Relaxed structures from a DFT study of Al on Si's site next to interstitial C in SiC (P63mc); 4H polytype, on the Si site with 4 C at 1.88 to 1.89 Å and the C site with 4 Si at 1.88 to 1.90 Å

They can include metastable forms, forms that only their symmetry keeps from distorting, and reference structures, such as a clean host or a free molecule. Many lattices were held, and may come from another functional. Learned potentials proposed many of the starting structures, and made any amorphous part.

A supercell with the defect (1 Al, 81 C and 79 Si atoms, charge -1), relaxed in r2SCAN:
161
Lattice="-6.1558 10.6622 0 7.6948 -2.6655 -10.0772 -12.3116 -5.3311 0" pbc="T T T"
Si -1.496 -2.582 -10.073
Al -7.561 2.589 -10.061
Si -0.049 5.248 -10.071
Si -2.977 -5.098 -10.01
Si 1.384 7.791 -10.011
C -6.144 -5.335 -8.197
C -3.065 -5.303 -8.155
C -7.687 -2.668 -8.193
C -4.612 -2.66 -8.185
C 1.54 -2.661 -8.191
C 4.613 -2.675 -8.191
C -1.534 -2.644 -8.183
C -9.233 -0.005 -8.194
C -6.156 0.002 -8.186
C -3.083 0.006 -8.189
C 0.003 0.008 -8.193
C 3.086 -0.002 -8.195
C -10.791 2.641 -8.157
C -4.618 2.668 -8.183
C -1.545 2.66 -8.188
C 1.541 2.664 -8.194
C -6.153 5.34 -8.187
C -3.081 5.329 -8.185
C -0.018 5.312 -8.181
C -7.704 2.673 -8.11
Si -4.611 -6.223 -7.568
Si -6.151 -3.555 -7.56
Si -0.001 -3.547 -7.557
Si -7.695 -0.888 -7.56
Si -4.621 -0.883 -7.554
Si -1.541 -0.876 -7.558
Si 1.541 -0.885 -7.563
Si 4.626 -0.895 -7.569
Si -3.084 1.778 -7.552
Si -0.001 1.781 -7.563
Si 3.083 1.777 -7.564
Si -4.622 4.444 -7.555
Si 1.539 4.443 -7.565
Si -3.084 7.106 -7.556
Si -3.072 -3.529 -7.533
Si -9.226 1.772 -7.547
Si -6.166 1.784 -7.542
Si -7.686 4.441 -7.545
Si -1.55 4.432 -7.547
Si -0.019 7.088 -7.535
C -7.681 -6.229 -5.684
C -9.233 -3.554 -5.676
C -6.156 -3.555 -5.665
C -10.773 -0.879 -5.681
C -7.696 -0.886 -5.665
C -4.62 -0.887 -5.659
C -1.548 -0.888 -5.676
C 1.539 -0.885 -5.674
C -12.319 1.768 -5.652
C -9.239 1.774 -5.652
C -3.078 1.776 -5.656
C -0.004 1.782 -5.679
C -10.766 4.44 -5.672
C -4.619 4.444 -5.658
C -1.545 4.438 -5.654
C -6.159 7.113 -5.663
C -3.083 7.109 -5.661
C -3.079 -3.544 -5.648
C -6.15 1.775 -5.647
C -7.692 4.455 -5.649
Si -0.013 0.003 -5.061
Si 3.097 -0.009 -5.061
Si 1.535 2.678 -5.063
Si -6.149 -5.335 -5.043
Si -7.699 -2.663 -5.039
Si -4.621 -2.663 -5.032
Si -1.54 -2.66 -5.033
Si -9.236 0.002 -5.036
Si -6.158 0.001 -5.033
Si -3.079 -0.003 -5.035
Si -10.773 2.662 -5.037
Si -7.695 2.67 -5.04
Si -4.615 2.666 -5.032
Si -1.536 2.661 -5.032
Si -9.232 5.334 -5.037
Si -6.156 5.337 -5.033
Si -3.08 5.332 -5.032
Si 0.002 5.324 -5.034
Si -4.622 8.003 -5.036
Si -1.54 7.993 -5.035
C -9.179 -5.362 -3.199
C -10.784 -2.653 -3.205
C -7.699 -2.658 -3.154
C -9.231 0.002 -3.151
C -0.019 0.003 -3.203
C -13.846 2.657 -3.156
C -10.774 2.667 -3.15
C -7.692 2.671 -3.151
C -12.302 5.329 -3.16
C -9.234 5.329 -3.152
C -4.625 7.997 -3.152
C -4.623 -2.668 -3.146
C -12.306 -0.004 -3.148
C -6.156 0.001 -3.147
C -3.081 -0.006 -3.148
C -4.612 2.666 -3.144
C -1.537 2.662 -3.14
C -6.152 5.332 -3.147
C -3.075 5.33 -3.145
C -7.696 7.993 -3.15
Si -10.697 -4.485 -2.601
Si -7.686 -4.433 -2.517
Si -12.292 -1.787 -2.531
Si -9.242 -1.782 -2.51
Si -6.16 -1.776 -2.514
Si -3.079 -1.786 -2.52
Si -13.841 0.886 -2.52
Si -10.767 0.889 -2.521
Si -7.694 0.895 -2.52
Si -4.614 0.886 -2.52
Si -1.526 0.875 -2.532
Si -15.393 3.543 -2.515
Si -12.315 3.556 -2.522
Si -9.234 3.553 -2.521
Si -6.151 3.556 -2.519
Si -3.069 3.551 -2.515
Si -10.771 6.214 -2.519
Si -7.696 6.214 -2.52
Si -4.615 6.22 -2.515
Si -6.155 8.895 -2.507
C -11.007 -5.085 -0.855
C -10.331 -3.922 -0.854
C -15.383 3.429 -0.657
C -13.738 6.282 -0.657
C -12.284 -1.767 -0.625
C -6.136 -1.752 -0.622
C -9.147 -1.629 -0.614
C -13.831 0.867 -0.624
C -10.767 0.904 -0.622
C -7.662 0.937 -0.627
C -4.611 0.891 -0.626
C -1.545 0.857 -0.626
C -9.237 3.543 -0.625
C -3.05 3.537 -0.623
C -12.315 3.56 -0.624
C -6.139 3.554 -0.626
C -10.746 6.216 -0.623
C -7.71 6.162 -0.625
C -4.613 6.184 -0.623
C -6.238 8.733 -0.611
C -9.241 8.868 -0.623
Si -13.816 -2.687 -0.003
Si -7.671 -2.639 -0.008
Si -15.376 -0.014 -0.005
Si -12.302 0.007 0
Si -6.147 0.015 -0.002
Si -3.092 -0.015 -0.003
Si -13.85 2.64 -0.005
Si -10.781 2.673 -0.002
Si -7.679 2.687 -0.003
Si -4.601 2.664 -0.004
Si -12.289 5.346 -0.003
Si -9.237 5.308 -0.001
Si -6.149 5.318 -0.004
Si -10.776 7.994 -0.001
Si -4.619 7.96 -0.011
